First-principles data

Calculations on the (210) surface of B2 VRu [Pm-3m] with DFT-r2SCAN yield a surface formation energy of 2.77 J m⁻².